Computed values

tetragonal Ga₂CO (P4̄m2, No. 115) by PET-OMat-S (machine-learned potential) (remark: without LO-TO splitting) => highest phonon wavenumber at q = 0 (without LO–TO splitting) 698 1/cm
Ag2HfSe3 (Imm2) by PBEsol (remark: without LO-TO splitting) => highest phonon wavenumber at q = 0 (without LO–TO splitting) 249 1/cm
Ni7Al (I4/mmm), +1.5% biaxial strain in the (100) plane by PBEsol (remark: without LO-TO splitting) => highest phonon wavenumber at q = 0 (without LO–TO splitting) 342 1/cm
tetragonal K₂Mg₂PAs (P4mm, No. 99) by PET-OMAD-S (machine-learned potential) (remark: without LO-TO splitting) => highest phonon wavenumber at q = 0 (without LO–TO splitting) 317 1/cm
InGaNBi (P3m1) by PET-OMAD-S (machine-learned potential) (remark: without LO-TO splitting) => highest phonon wavenumber at q = 0 (without LO–TO splitting) 512 1/cm
monoclinic tin dibromide (C2/m, No. 12), +1.5% [100] uniaxial strain by rVV10 (remark: without LO-TO splitting) => highest phonon wavenumber at q = 0 (without LO–TO splitting) 152 1/cm
trigonal Ga₆PSb₅ (P3m1, No. 156) by r²SCAN (remark: without LO-TO splitting) => highest phonon wavenumber at q = 0 (without LO–TO splitting) 344 1/cm
Cu3PS4 (Pmn21), -1.5% biaxial strain in the (010) plane by r²SCAN (remark: without LO-TO splitting) => highest phonon wavenumber at q = 0 (without LO–TO splitting) 508 1/cm [experiment: unstrained Cu3PS4 (Pmn21): highest zone-centre phonon = 539 cm⁻¹ (298 K, A' mode, IR and Raman)]
tetragonal Sr₂CaAu (P4mm, No. 99) by PBEsol (remark: without LO-TO splitting) => highest phonon wavenumber at q = 0 (without LO–TO splitting) 171 1/cm
orthorhombic NbPd (Pmma, No. 51) by r²SCAN (remark: without LO-TO splitting) => highest phonon wavenumber at q = 0 (without LO–TO splitting) 213 1/cm
MgTiRuIr (F-43m), -2% biaxial strain in the (111) plane by PBEsol (remark: without LO-TO splitting) => highest phonon wavenumber at q = 0 (without LO–TO splitting) 370 1/cm
tetragonal TaPt₂Ag (I4/mmm, No. 139), same cell size and shape as HfPt₂Ag by PET-OMat-S (machine-learned potential) (remark: without LO-TO splitting) => highest phonon wavenumber at q = 0 (without LO–TO splitting) 173 1/cm
rhombohedral NaGaSe₂ (R3̄m, No. 166) by PET-OMAD-S (machine-learned potential) (remark: without LO-TO splitting) => highest phonon wavenumber at q = 0 (without LO–TO splitting) 236 1/cm
orthorhombic InAl₂B₂N₅ (Imm2, No. 44), +1.5% [001] uniaxial strain by PBEsol (remark: without LO-TO splitting) => highest phonon wavenumber at q = 0 (without LO–TO splitting) 934 1/cm
tetragonal CsRbLi₂Se₂ (P4mm, No. 99) by PBEsol (remark: without LO-TO splitting) => highest phonon wavenumber at q = 0 (without LO–TO splitting) 352 1/cm
rhombohedral BaPtF (R3̄m, No. 166) by PET-MAD-S 1.6 (machine-learned potential) (remark: without LO-TO splitting) => highest phonon wavenumber at q = 0 (without LO–TO splitting) 254 1/cm